DFT results

At the GGA-PBEsol level, Mg diffusion along the Σ9 (114)[1-10] symmetric tilt grain boundary in bcc Mo (remark: the same calculation in r2SCAN missed its lab check) shows a migration barrier of the pair of substitutional Mg and a vacancy on Mo sites (along [1-10]) of 2.38 eV, a migration barrier of the pair of substitutional Mg and a vacancy on Mo sites (along [22-1]) of 2.52 eV and a migration barrier of the Mg interstitial or interstitialcy (along [22-1]) of 2.24 eV.